Computed values

CaIrO4 (space group P21, No. 4) was studied in r²SCAN, where its states at the Fermi level equals 0.089 per eV per atom. Within r²SCAN, NSc2 (space group R-3m, No. 166) is found to have a states at the Fermi level of 0.54 per eV per atom. BaHNa (space group P4/nmm, No. 129) was studied in r2SCAN+rVV10, where its states at the Fermi level equals 0.24 per eV per atom. Within r²SCAN, BaLa2Rh (space group R3m) is found to have a states at the Fermi level of 0.75 per eV per atom.